DFT results

## CsCl-type ScIr, electrons
HSE06 + spin-orbit coupling results
Seebeck coefficient at 900 K (doping 1e+18 per cm³): 24 μV/K
Seebeck coefficient at 900 K (doping 1e+19 per cm³): 23 μV/K
Seebeck coefficient at 900 K (doping 1e+20 per cm³): 16 μV/K
Seebeck coefficient at 900 K (doping 1e+21 per cm³): -67 μV/K

## rhombohedral Sb2Te3, T/K = 300
r²SCAN+rVV10 results
median speed (heat carriers along the best direction): 1.2 km/s
median lifetime (heat carriers along the best direction): 8.5 ps

## LaNi2Ga5 (Immm)
r²SCAN results
plasma energy: 5.0 eV
root mean square Fermi speed: 0.72 ×10⁶ m/s
coupling weighted logarithmic mean phonon energy: 13 meV
coupling weighted root mean square phonon energy: 16 meV
lambda times mean square phonon energy: 89 meV²
phonon energy below which half of lambda lies: 13 meV

## Ba2Ca2P2S (I4/mmm)
r²SCAN + spin-orbit coupling results
remark: The undoped crystal's own electrons and holes change the coefficient by 10 μV/K or more up to 10¹⁹ per cm³ at 900 K, and the second set's often at heavier doping and lower temperature too. Those values hang on the gap, and on giving electrons and holes the same relaxation time. r2SCAN usually makes a gap too narrow. HSE06 gives these bands a gap of 1.13 eV
undoped Seebeck coefficient (a, 600 K): -505 μV/K
undoped Seebeck coefficient (a, 900 K): -353 μV/K
undoped Seebeck coefficient (c, 600 K): 549 μV/K
undoped Seebeck coefficient (c, 900 K): 396 μV/K